| Compound | Space group | Case | Method | Remark | Result |
|---|---|---|---|---|---|
| ZrNbC$_2$ | R$\bar{3}$m, #166 | - | LAK | - | near-Fermi-level density of states (DOS, window half-width ≈ 0.4 eV) 0.281 states/eV per atom |
| ZrTiN$_2$ | R$\bar{3}$m, #166 | neutral Zr-on-Ti antisite defect (ZrTi), 28-atom supercell | r2SCAN meta-GGA | - | near-Fermi-level density of states (DOS, window half-width ≈ 0.4 eV) 0.387 states/eV per atom |
| Ta$_5$NbN$_6$ | Cm, #8 | - | GGA-PBEsol | doubtful | near-Fermi-level density of states (DOS, window half-width ≈ 0.4 eV) 0.114 states/eV per atom |
| BaCaAl$_4$Ga$_4$ | Cmmm, #65 | - | DFT-LDA | - | near-Fermi-level density of states (DOS, window half-width ≈ 0.4 eV) 0.311 states/eV per atom |
| Ru$_2$WN$_3$ | P3m1, #156 | neutral Ru vacancy (VRu) (site 1 of 4), 48-atom supercell | GGA-PBEsol | - | near-Fermi-level density of states (DOS, window half-width ≈ 0.4 eV) 0.532 states/eV per atom |
| Ba$_2$RuNbO$_6$ | P4/mmm, #123 | - | r2SCAN meta-GGA | - | near-Fermi-level density of states (DOS, window half-width ≈ 0.4 eV) 0.210 states/eV per atom; spin polarization around the Fermi energy -58.65 %; highest spin magnetic moment among all atomic sites 0.909 Bohr magnetons |
| Y$_3$Ti$_3$Al$_2$C$_2$ | P4mm, #99 | - | vdW-DF | - | near-Fermi-level density of states (DOS, window half-width ≈ 0.4 eV) 0.680 states/eV per atom |
| Li3Pb | Fm-3m | Ag substituting for Pb, 1 in 8 | GGA-PBEsol | - | near-Fermi-level density of states (DOS, window half-width ≈ 0.4 eV) 0.299 states/eV per atom |
| KSb$_2$ | Fd$\bar{3}$m, #227 | neutral O interstitial (O$_\text{i}$), 24-atom supercell | r2SCAN+rVV10 | doubtful: the k-mesh, or the interpolation on it, may be too coarse | near-Fermi-level density of states (DOS, window half-width ≈ 0.4 eV) 0.257 states/eV per atom |
| CuAl2-type CrSb$_2$ | - | neutral Li interstitial (Li$_\text{i}$), 24-atom supercell | GGA-PBEsol | - | near-Fermi-level density of states (DOS, window half-width ≈ 0.4 eV) 0.642 states/eV per atom; spin polarization around the Fermi energy 19.46 %; M$_{tot}$ per cell 15.09 Bohr magnetons; highest spin magnetic moment among all atomic sites 2.516 Bohr magnetons |
| ZrTiSi4 | F222 | - | GGA-PBE | - | near-Fermi-level density of states (DOS, window half-width ≈ 0.4 eV) 0.362 states/eV per atom |
| NbWTe4 | - | two-dimensional structure | GGA-PBE | doubtful | near-Fermi-level density of states (DOS, window half-width ≈ 0.4 eV) 0.559 states/eV per atom |
| fcc La | Fm-3m | - | GGA-PBEsol | - | near-Fermi-level density of states (DOS, window half-width ≈ 0.4 eV) 1.641 states/eV per atom |
| Ag$_5$CuSn$_2$ | Pmm2, #25 | - | GGA-PBEsol | - | near-Fermi-level density of states (DOS, window half-width ≈ 0.4 eV) 0.265 states/eV per atom |
| fluorite PaO$_2$ | - | - | GGA-PBEsol | - | near-Fermi-level density of states (DOS, window half-width ≈ 0.4 eV) 1.029 states/eV per atom |
| TiMoAl$_{10}$ | P312, #149 | neutral Ti-on-Al antisite defect (TiAl) (site 4 of 5), 36-atom supercell | SCAN | - | near-Fermi-level density of states (DOS, window half-width ≈ 0.4 eV) 0.445 states/eV per atom |
| Si$_6$C$_5$Ge | Pmm2, #25 | In dopant on a Si site (InSi) (site 3 of 4), 1 in every 24 substituted | WC | - | near-Fermi-level density of states (DOS, window half-width ≈ 0.4 eV) 0.055 states/eV per atom |
| Ti$_2$InC MAX phase | - | Cd dopant on an In site (CdIn), 1 in every 8 substituted | GGA-PBEsol | - | near-Fermi-level density of states (DOS, window half-width ≈ 0.4 eV) 0.403 states/eV per atom |
| Ca2NiH4 | Cmmm | - | RPBE | - | near-Fermi-level density of states (DOS, window half-width ≈ 0.4 eV) 0.302 states/eV per atom |
| SnHgSeTe | Pm, #6 | In dopant on a Hg site (InHg) (next to 1 Se and 5 Te), -1.6% (100) epitaxial strain ({100} in tetragonal indexing), dopant fraction 1/8 | DFT-LDA | - | near-Fermi-level density of states (DOS, window half-width ≈ 0.4 eV) 0.354 states/eV per atom |
| HfTa$_2$NbC$_4$ | C2/m, #12 | neutral C vacancy (VC) (next to 1 Hf, 2 Nb and 3 Ta), 32-atom supercell | BLYP | - | near-Fermi-level density of states (DOS, window half-width ≈ 0.4 eV) 0.321 states/eV per atom |
| Ti$_3$TaNi$_2$Al$_6$ | P2/m, #10 | - | GGA-PBE | - | near-Fermi-level density of states (DOS, window half-width ≈ 0.4 eV) 0.590 states/eV per atom |
| Sn$_2$S$_2$SeTe | P3m1, #156 | Sb dopant on a Te site (SbTe), at a (0001) biaxial strain of +1% (ordered structure's axes), site fraction 1/4 | PBE+D3(BJ) | - | near-Fermi-level density of states (DOS, window half-width ≈ 0.4 eV) 0.296 states/eV per atom |
| TaWS$_4$ | P$\bar{6}$m2, #187 | Bi dopant on a Ta site (BiTa), 1 in every 4 substituted | optB88-vdW | - | near-Fermi-level density of states (DOS, window half-width ≈ 0.4 eV) 0.235 states/eV per atom |